Within r²SCAN, Na2SnCd2Te4 (C2/m, No. 12) is found to have an average distance from the Na site to its 14 nearest neighbors of 3.855 angstrom.